Calculated properties

compound & case & functional & remark & ⁷⁵As NQCC [MHz] & local spin population from Voronoi analysis [electrons] \\
\hline
cubic gallium arsenide & (V_As–Si_Ga) defect complex, charge +1, spin 1/2, about Cs symmetry, nucleus: As with 1 Si at 2.39 Å and 3 Ga at 2.48 to 2.49 Å, 2.39 Å from the atom with the most spin, mean of 2 alike & r2SCAN on HSE06 geometries & this charge is never the stable one & 58.2 & 0.049 \\